PBEsol gives the (010) surface of PtSbSe (space group Pmn2₁) (20.7 Å slab) a surface energy per unit area of 1.3 J m⁻².

v2-sregTM predicts that the (11-20) surface of In2Ga2BAs5 (space group R3m) (8.0 Å film) has an electron affinity (EA) of 4.1 eV.